Compound, Space group, Theory, ΔHf [eV per atom]
Hf₄AlC₂Te, P6̄m2, LAK, -0.7